Calculated properties

transition-state theory on HSE06-D3(BJ)//r²SCAN+rVV10 with a ωB97M-V cluster correction gives the reaction Si-H* + AlMe2Cl → Si-Me* + AlHMeCl (ligand's swap with surface hydrogen) on H-saturated Si(100)-2×1 (two H per dimer, one on each Si) (A$_{cell}$ = 1.18 nm²) (remark: not checked against measurements) a log10 of the rate constant of crossing the barrier in s⁻¹ (from the adsorbed state, 300 °C) of 0.5 and a log10 of the rate constant of crossing the barrier in s⁻¹ (from the adsorbed state, 400 °C) of 2.1.
transition-state theory on rev-vdW-DF2//r²SCAN+rVV10 predicts that the reaction O-H* + SiMe2(OMe)2 → O-SiMe2(OMe)* + MeOH (first ligand exchange) on α-cristobalite SiO2(101) with 4.9 single silanols per nm² (1.63 nm² cell) (remark: r2SCAN+rVV10 missed its lab check on barriers; a higher saddle may lie on the way) has a log10 of the rate constant of crossing the barrier in s⁻¹ (from the adsorbed state, 100 °C) of -0.9, a log10 of the rate constant of crossing the barrier in s⁻¹ (from the adsorbed state, 200 °C) of 1.9, a log10 of the rate constant of crossing the barrier in s⁻¹ (from the adsorbed state, 300 °C) of 3.7 and a log10 of the rate constant of crossing the barrier in s⁻¹ (from the adsorbed state, 400 °C) of 4.9.
transition-state theory on r²SCAN+rVV10 gives the ligand transfer O* + Hacnac → O-H* + acnac* (acnac = 4-iminopent-2-en-2-olate), which hands acnac to a top Mg atom (originally bonded to 5 O) on (100)-oriented MgO with a clean surface (1.41 nm² slab cell) (remark: not checked against measurements; the ligand ends on another atom) a log10 of the rate constant of crossing the barrier in s⁻¹ (from the adsorbed state, 150 °C) of 9.9, a log10 of the rate constant of crossing the barrier in s⁻¹ (from the adsorbed state, 250 °C) of 10.5 and a log10 of the rate constant of crossing the barrier in s⁻¹ (from the adsorbed state, 350 °C) of 10.8.
transition-state theory on rev-vdW-DF2//r²SCAN+rVV10 gives the reaction N2H4 → NHNH2* + H* (dissociative adsorption) on adsorbate-free Ta(110) (in-plane supercell area 1.23 nm²) (remark: r2SCAN+rVV10 missed its lab check on barriers) a log10 of the rate constant of crossing the barrier in s⁻¹ (from the adsorbed state, 100 °C) of 10.2, a log10 of the rate constant of crossing the barrier in s⁻¹ (from the adsorbed state, 200 °C) of 10.6, a log10 of the rate constant of crossing the barrier in s⁻¹ (from the adsorbed state, 300 °C) of 10.9 and a log10 of the rate constant of crossing the barrier in s⁻¹ (from the adsorbed state, 400 °C) of 11.1.
transition-state theory on ωB97M-V//r²SCAN+rVV10 gives the etch step (*N)2(*NH)SiF + HF(g) + NH3(g) → (*N)2SiF2···*NH2 + NH3(g) (HF adding across the Si-N back bond (to *NH), with NH3 as the proton's relay) on β-Si$_{3}$N$_{4}$(0001) with surface densities of 6.0 NH$_{2}$/nm² and 6.0 NH/nm² (1.50 nm² slab cell) (remark: r2SCAN+rVV10 missed its lab check on barriers) a log10 of the rate constant of crossing the barrier in s⁻¹ (from the adsorbed state, 25 °C) of -17.6, a log10 of the rate constant of crossing the barrier in s⁻¹ (from the adsorbed state, 250 °C) of -5.0 and a log10 of the rate constant of crossing the barrier in s⁻¹ (from the adsorbed state, 600 °C) of 1.6.
transition-state theory on HSE06-D3(BJ)//r²SCAN+rVV10 predicts that the etch step (*Ge)2(*GeH)Ge(OH) + HBr(g) → (*Ge)2(*GeH)GeBr + H2O(g) (HBr replacing OH) on (100)-oriented germanium (2×1 surface, 1 OH + 1 H on each dimer, all OH on one side of the dimer row) (at the Ge (initially O 1.80 Å, Ge 2.44/2.45/2.52 Å) where the 1.80 Å bond breaks, 1.28 nm² cell area) (remark: r2SCAN+rVV10 missed its lab check on barriers; a higher saddle may lie on the way; a proton is already shared or passed in the adsorbed state; the saddle covers only a later part of the step) has a log10 of the rate constant of crossing the barrier in s⁻¹ (from the adsorbed state, 25 °C) of 8.7, a log10 of the rate constant of crossing the barrier in s⁻¹ (from the adsorbed state, 250 °C) of 10.5 and a log10 of the rate constant of crossing the barrier in s⁻¹ (from the adsorbed state, 600 °C) of 11.5.
transition-state theory on ωB97M-V//r²SCAN+rVV10 predicts that the reaction O-H* + O-Ga(OH)2* → (O)2Ga(OH)* + H2O (condensation; following O-H* + GaMe3 → O-GaMe2* + CH4 and then O-GaMe2* + H2O → O-GaMe(OH)* + CH4 and then O-GaMe(OH)* + H2O → O-Ga(OH)2* + CH4; the grafted Ga is bonded to one O and one OH of the surface) on hydroxylated monoclinic HfO$_{2}$(-111) with 2.3 terminal and 2.3 bridging OH/nm² (in-plane supercell area 1.31 nm²) (remark: not checked against measurements; the products lie above the transition state) has a log10 of the rate constant of crossing the barrier in s⁻¹ (100 °C) of -6.0, a log10 of the rate constant of crossing the barrier in s⁻¹ (200 °C) of -2.1, a log10 of the rate constant of crossing the barrier in s⁻¹ (300 °C) of 0.4 and a log10 of the rate constant of crossing the barrier in s⁻¹ (400 °C) of 2.2.
transition-state theory on HSE06-D3(BJ)//r²SCAN+rVV10 gives the reaction Si2H6(g) → SiH3* + SiH3* (dissociative adsorption; SiH3 goes to the N atom and SiH3 to the Al atom) at two bonded surface atoms (bare Al and bare N) on pristine AlN(11-20) (A$_{cell}$ = 1.07 nm²) (remark: r2SCAN+rVV10 missed its lab check on barriers; a higher saddle may lie on the way) a log10 of the rate constant of crossing the barrier in s⁻¹ (from the adsorbed state, 1100 °C) of 12.2 and a log10 of the rate constant of crossing the barrier in s⁻¹ (from the adsorbed state, 1350 °C) of 12.5.